Calculated properties

[PBEsol on r²SCAN+rVV10 geometries] a (100) superlattice of anatase TiO2 and SiO2, 3 and 1 cation planes in turn, stress-free, space group Pmma, the ideal anatase cell's axes (remark: not checked against measurements): average Born effective charge of O along the a axis = -2.82 e, mean Born charge of oxygen in the b direction = -2.96 e, mean Born effective charge Z*_cc of O = -2.55 e
[r²SCAN+rVV10 on rescaled rev-vdW-DF2 geometries] out-diffusion of hydrogen at the (101̄1) face of ruthenium, 10.6 at./nm² of adsorbed H (7 per simulation cell), weakest-bound atom migrating from the deeper (2.15–4.3 Å) to the shallower (≤ 2.15 Å) subsurface region, most stable site in each, others as surface spectators (remark: not checked against measurements): overall activation energy (no ZPE) = 0.85 eV